HSE06 run on Cs3K2AgBi2 in C2/m finished: calculated band gap = 0.99 eV